compound  case  method  remark  C_Q(⁶⁷Zn) [MHz]  quadrupolar asymmetry
amorphous InGaZnO₄ (a-InGaZnO₄)  Zn atom (bonded to 4 O; 3.68 Å from the defect) at an O vacancy (charge 0; the missing O was bonded to 2 Ga and 1 Zn; nearest metals Ga at 1.4 Å, Ga at 1.5 Å, Zn at 2.8 Å, In at 2.9 Å and In at 3.4 Å)  DFT-r2SCAN  such values missed their lab check; a learned potential made the glass; includes a lasting rearrangement of the glass  24.7  0.73
gallium zinc oxide (amorphous, 1 Ga per 5 Zn)  Zn atom (bonded to 4 O; 2.57 Å from the defect) at interstitial H (charge +1; as a hydroxyl; nearest metals Ga at 2.3 Å, Zn at 2.6 Å, Ga at 2.7 Å, Zn at 2.9 Å and Zn at 3.1 Å)  DFT-r2SCAN  such values missed their lab check; a learned potential made the glass  19.4  0.85
amorphous In-Ga-Zn-O (In:Ga:Zn = 2:1:2)  Zn atom (bonded to 4 O; 3.57 Å from the defect) at an O vacancy (charge 0; the missing O was bonded to 2 In and 2 Zn; nearest metals Zn at 1.8 Å, In at 1.9 Å, Zn at 2.2 Å, In at 2.5 Å and In at 2.9 Å)  DFT-r2SCAN  such values missed their lab check; a learned potential made the glass; it may ionize in a larger cell  26.0  0.49
gallium zinc oxide (amorphous, 5 Ga per 1 Zn)  Zn atom (bonded to 5 O; to 4 O without the defect; 3.13 Å from the defect) at interstitial H (charge -1; as H on metal; nearest metals Zn at 1.7 Å, Ga at 1.7 Å, Zn at 3.1 Å, Ga at 3.2 Å and Zn at 3.2 Å)  DFT-r2SCAN  such values missed their lab check; a learned potential made the glass; usually not the lowest form at this charge; includes a lasting rearrangement of the glass  23.6  0.80